Crystal & Space group & lab value & Method & Calculated band gap [eV] \\
\hline
CaYGaGeO6 & Pc & - & DD-r2SCANH with spin-orbit coupling & 6.38 \\
Gd2Zr2O7 pyrochlore & - & - & HSE06 & 4.60 \\
TiGe2O6 & P42/mnm & - & HSE06 & 3.28 \\
SiC & P3m1 & SiC (phase not stated): band gap 2.86 eV (298 K, one of two polymorphs) & r2SCAN & 1.17 \\
Pb2Al6SnSi6O24 & P-3 & - & HSE06 & 5.06 \\
Li3La(CN2)3 & R3c & - & HSE06 & 4.74 \\
intermetallic Mg2Pt7Au & P4/mmm & - & r2SCAN & 0.00 \\
CuPo & P63mc & - & HSE06 & 0.00 \\
LiZnGaAs2 & P-4m2 & - & G0W0 with spin-orbit coupling & 1.07 \\
yttrium mercury hafnium nitride YHgHf2N2 & P63/mmc & - & r2SCAN & 0.00 \\
HgGaS2Cl & Pnnm & - & HSE06 & 2.21 \\
indium protactinium nitride InPaN2 & R-3m & - & r2SCAN & 0.94 \\
cadmium beryllium telluride Cd3BeTe4 & P-43m & - & G0W0 with spin-orbit coupling & 2.12 \\
Ta2CS2 & P63mc & - & HSE06 & 0.00 \\
Sr4PdSe3 & Cmcm & - & HSE06 & 0.00 \\
SrBiSbO6 & P312 & - & HSE06 & 3.31 \\
KScGeO4 & Pnma & - & r2SCAN+rVV10 & 4.22 \\
LiAgP2S6 & C2/m & - & an optimally tuned hybrid with spin-orbit coupling & 3.04 \\
sodium oxide Na2O2 & P-62m & - & HSE06 & 3.98 \\
CsSe4S5 & P-1 & - & HSE06 & 1.32 \\
thallium silver mercury sulfide TlAgHg2S4 & Pmn21 & - & HSE06 & 0.47 \\
B2F4 & P21/c & - & DD-r2SCANH & 10.68 \\
copper gallium aluminum oxide Cu3GaAl10O18 & C2/m & - & an optimally tuned hybrid with spin-orbit coupling & 4.67 \\
thallium telluride Tl2Te & P63/mmc & - & HSE06 & 0.00 \\
Li2Cr2O7 & C2/m & - & HSE06 & 3.71 \\
strontium palladium fluoride SrPdF4 & I4/mcm & - & HSE06 & 3.61 \\
LiNb6O12 & P21/c & - & r2SCANh & 0.60 \\
cesium aluminum tungsten oxide CsAlW2O8 & Cmcm & - & r2SCAN & 3.05 \\
magnesium scandium oxide MgSc2O4 & Fd-3m & - & DD-r2SCANH & 7.06 \\
BiCuO2 & C2/c & - & HSE06 & 2.29 \\
La2O3 & P63mc & La2O3 (P-3m1): band gap 6.0 eV (indirect, approximate) & HSE06 & 5.20 \\
ordered Ge0.5Si0.5SbAs & Pbam & - & HSE06 & 1.30 \\